{"compound": "N3≡Si• dangling bond near the Si3N4/GaN polar-face interfaces", "system": "1.0 Å into the amorphous Si3N4 from interface 2, the N face, (000-1), of GaN against Si3N4, total charge 0, reaction: Si• + H2 → Si-H + H", "method": "HSE", "remark": "one path at one site in one model; the products have a lower arrangement; not checked against measurements", "reverse barrier [eV]": 0.12, "reaction energy (final less initial state) [eV]": 0.45}
{"compound": "sphalerite-structure AlN:(Be,Si) with 12.5 at.% Be and 12.5 at.% Si relative to all cations", "system": "stress-free, one quasi-random Al36Be6Si6N48 cell", "method": "r²SCAN+rVV10", "mean Bader charge of Al [e]": 2.49, "mean Bader charge of Si [e]": 3.14, "mean Bader charge of Be [e]": 1.73, "mean Bader charge of N [e]": -2.48}
{"compound": "4H-SiC", "space_group": "P63mc", "system": "vacancy on the Si sublattice adjacent to P replacing Si, 4H polytype, charge -1, spin 1, on the hexagonal site of Si and the quasi-cubic site of Si, about Cs symmetry, nucleus: Si with 4 C at 1.82 to 1.90 Å, 1.82 Å from the atom with the most spin, mean of 2 alike", "method": "DD-PBE0 on HSE06 geometries", "remark": "the isotropic part lacks core polarization", "isotropic ²⁹Si hyperfine coupling a [MHz]": 12.8, "axial ²⁹Si hyperfine coupling b (A∥ = a + 2b) [MHz]": 0.10}
{"compound": "CH3N(CH)CH2CH2N(CH2)CH3(ads) on CoAl(110) with Al/Co termination", "method": "rev-vdW-DF2", "remark": "some starts fell apart, so it may be short-lived", "C-C bond length within the adsorbate [Å]": 1.52, "C-H bond length within the adsorbate [Å]": 1.19}
{"compound": "Ru(CO)4 + Br channel of gas-phase RuBr(CO)4 dissociation", "method": "ωB97M-V//ωB97X-D3(BJ)", "remark": "not checked against measurements", "bond dissociation energy at 0 K [eV]": 2.42}
{"compound": "H-modified Cu(111) (18.2 H nm⁻² added to the bare surface)", "system": "recoil ejection of H from the surface, kick along the outward normal to the H atom, which has 3 H-Cu bonds to the surface and is outermost, 0.66 nm² cell at 0 K, one trajectory after a recoil of 2.491 eV", "method": "r²SCAN molecular dynamics", "kinetic energy of the H along the normal (at 2.55 fs) [eV]": 1.95, "kinetic energy of the H along the normal (at 5.75 fs) [eV]": 0.94, "kinetic energy of the H along the normal (at 10.77 fs) [eV]": 0.36, "kinetic energy of the H along the normal (at 16.95 fs) [eV]": 0.20}
{"compound": "amorphous In-Ga-Zn oxide (In:Ga:Zn = 1:2:1)", "system": "O atom (bonded to 3 Ga; 2.97 Å from the defect) at an O vacancy holding two H (charge 0; as two H on metals; the missing O was bonded to 1 In, 2 Ga and 1 Zn; nearest metals Ga at 1.8 Å, Ga at 2.1 Å, In at 2.1 Å, Zn at 2.6 Å and Zn at 3.6 Å)", "method": "LAK on r²SCAN geometries", "remark": "such values missed their lab check; a learned potential made the glass", "quadrupole coupling C_Q of ¹⁷O [MHz]": 5.42}
{"compound": "hydroxylated monoclinic HfO2(-111), with 2.3 terminal OH and 2.3 bridging OH per nm²", "system": "N atom (in C4H13HfN2; bonded to 2 C and Hf, and to Hf of the surface) of the adsorbed product of the step O-Hf(NMe2)3* → O-HfH(NMe2)2* + MeN=CH2 (earlier: Hf(NMe2)4 binds at O-H and loses NMe2 as HNMe2), coverage 0.76 per nm²", "method": "r²SCAN ΔSCF on r²SCAN+rVV10 geometries", "remark": "its lab check passed, but had no case like this; the product may have lower forms", "core-level N 1s binding energy (from the vacuum level of the adsorbate-free surface, calibrated to one measured line) [eV]": 403.11}
{"compound": "C vacancy near the interface of SiO2 on 4H-SiC(11-20)", "system": "0.8 Å into the 4H-SiC from interface 2, at a site bonded to 1 O + 3 Si", "method": "HISS", "remark": "one site in one model; shallow levels aren't counted; the defect moves or rebonds away from this site; includes a wider rearrangement of the stack; a charge may be bound only by the small cell", "stable charge with the Fermi level at the VBM of 4H-SiC [e]": 2, "stable charge with the Fermi level at the CBM of 4H-SiC [e]": -4}
{"compound": "unsupported ultrathin film of rutile-phase TiO2 (P42/mnm) consisting of 10 cation planes parallel to (001)", "system": "2×2 cell, with 2 × (O replaced by 2 F) on each face per 84 Å² cell", "method": "one-shot HSE06 on r²SCAN+rVV10 orbitals and geometries", "remark": "this method missed its lab check; the k-mesh can miss a band edge", "ionisation energy (from the bulk band edge, mean of both faces) [eV]": 8.27}
{"compound": "SiHF2* → SiHF* + F* on the Si-terminated CoSi2(111) surface", "method": "RPBE//rev-vdW-DF2", "activation barrier from the adsorbed reactant [eV]": 0.51}
{"compound": "amorphous Si3N4 film surface with NH2 and NH site densities of 4.3 and 4.3 nm⁻², respectively", "system": "SiCl4 adsorbed, 1.16 nm² cell", "method": "transition-state theory on optB88-vdW//r²SCAN+rVV10", "remark": "not checked against measurements; includes a surface proton's move; one patch of a glass that a learned potential made; the slab has a lower form", "Arrhenius activation energy of molecular desorption (250 °C) [eV]": 1.02, "log10 of the rate constant of molecular desorption in s⁻¹ (150 °C)": 4.7, "log10 of the rate constant of molecular desorption in s⁻¹ (250 °C)": 7.1, "log10 of the rate constant of molecular desorption in s⁻¹ (350 °C)": 8.6, "log10 of the rate constant of molecular desorption in s⁻¹ (450 °C)": 9.8}
{"compound": "surface-bound SiH on the Ni-terminated (100) plane of delta-phase Ni2Si (unit-cell axes b < a < c)", "system": "1.05 nm² cell", "method": "rev-vdW-DF2", "remark": "not checked against measurements", "mean formation energy per adsorbate (1.0 per nm², against SiH4(g) and H2(g)) [eV]": -0.93, "mean formation energy per adsorbate (7.6 per nm², against SiH4(g) and H2(g)) [eV]": -1.00, "mean formation energy per adsorbate (9.6 per nm², against SiH4(g) and H2(g)) [eV]": -0.93, "mean formation energy per adsorbate (11.5 per nm², against SiH4(g) and H2(g)) [eV]": -0.84}
{"compound": "bare Si(001)-2×1", "system": "band of the bend of GeH bonded to three Si (2 modes per cell) at the reacting site after the step SiH4(g) → SiH3* + H* (at neighbouring atoms of two dimers in one row (bare Ge and bare Ge)), 2.4 nm² cell", "method": "r²SCAN+rVV10", "remark": "the product may have lower forms", "harmonic wavenumber of the band's lowest mode [cm-1]": 567, "harmonic wavenumber of the band's highest mode [cm-1]": 575}
{"compound": "Al2O3/Si(001) interface with a nearby oxygen vacancy", "system": "2.8 Å into the amorphous Al2O3 from interface 1, the upper (001) face of Si against Al2O3, at a site bonded to 3 Al", "method": "HISS", "remark": "one site in one model; shallow levels aren't counted; a nearby site is lower; a lower state of another sort isn't counted; a lower structure may be missing", "stable charge with the Fermi level at the VBM of Si [e]": 2, "stable charge with the Fermi level at the CBM of Si [e]": 0.00}
{"compound": "the gas-phase reaction Ge(OiPr)4 + NH3 → Ge(NH2)(OiPr)3 + iPrOH", "method": "PBE0-D3(BJ)", "remark": "not checked against measurements", "reaction enthalpy at 298 K [kJ/mol]": 26.3, "reaction entropy at 298 K and 1 bar [J/(mol K)]": 46}